Simulation summary

gaseous MoCl2(NCMe)2⁺, cation of: bis(acetonitrile)dichloromolybdenum by ωB97M-V//ωB97X-D3(BJ) -> ground-state spin multiplicity 4
gaseous MoCl3(OMe)⁻, anion of: trichloro(methoxo)molybdenum by ωB97M-V//ωB97X-D3(BJ) -> ground-state spin multiplicity 4
gaseous Ru(acac)⁺, cation of: (acetylacetonato)ruthenium by ωB97M-V//ωB97X-D3(BJ) -> ground-state spin multiplicity 3
gaseous CuS⁻, anion of: copper monosulfide by ωB97M-V//ωB97X-D3(BJ) -> ground-state spin multiplicity 1
gaseous Hf(NMe2)2(NEtMe)⁺, cation of: bis(dimethylamido)(ethylmethylamido)hafnium by ωB97M-V//ωB97X-D3(BJ) -> ground-state spin multiplicity 1
gaseous Ru(allyl)I, name: (allyl)iodoruthenium by ωB97M-V//ωB97X-D3(BJ) -> ground-state spin multiplicity 3
gaseous PI⁻, anion of: phosphorus monoiodide by ωB97M-V//ωB97X-D3(BJ) -> ground-state spin multiplicity 2
gaseous GeCl by ωB97M-V//PBE0-D3(BJ) -> ground-state spin multiplicity 2